Computed values

According to DFT (PBEsol), Sr₃Ca₃SeTeS₄ [C2] (2/2 superlattice) (remark: doubtful) has an electron effective mass m* of 0.39 m_0.
At the MGGAC level, HfFeZn4 [F-43m] shows an electron effective mass m* of 2.02 m_0.
According to HSE06 hybrid DFT, RbHTe [P2₁/m] has an electron effective mass m* of 0.35 m_0.
At the PBEsol+U level, Dy₂VAsO₈ [I4̄m2] (1/1 superlattice) shows an electron effective mass m* of 1.83 m_0.
Experimentally, GaP (zincblende, F-43m) has an electron mass of 0.35 m_e (X minimum). According to r2SCAN+rVV10, wurtzite GaP (remark: doubtful) has an electron effective mass m* of 0.32 m_0.
At the r2SCAN+rVV10 level, SnSe [P2₁/m] shows an electron effective mass m* of 0.19 m_0.
According to r2SCAN meta-GGA, CsKBa2Sb2 [P-3m1] (1 + 1 superlattice) has an electron effective mass m* of 0.40 m_0.
At the DFT (PBEsol) level, MgCdS₂ [I4̄2d] shows an electron effective mass m* of 0.21 m_0.